Calculated properties

1. monoclinic MnMoSb2 in Cm, monoclinic: r²SCAN+rVV10 (remark: the magnetic order is undecided) net moment 0.92 μB per atom
2. trigonal Fe2CdS4 in P-3m1, trigonal: r2SCAN net moment 0.00 μB per atom
3. monoclinic SiSe in C2, monoclinic: r²SCAN+rVV10 net moment 0.00 μB per atom
4. MnFeSe2I in P-1: r²SCAN+rVV10 (remark: the magnetic order is undecided) net moment 0.12 μB per atom
5. Cu2VO3 in P-3: r²SCAN+U (remark: the magnetic order is undecided) net moment 0.03 μB per atom
6. orthorhombic CaI2 in Pbcn, orthorhombic: r2SCAN net moment 0.00 μB per atom
7. orthorhombic Al5AuSi4 in Pmm2, orthorhombic: r2SCAN net moment 0.00 μB per atom
8. orthorhombic PbFe5Y12 in Immm, orthorhombic: r2SCAN (remark: the magnetic order is undecided) net moment 0.00 μB per atom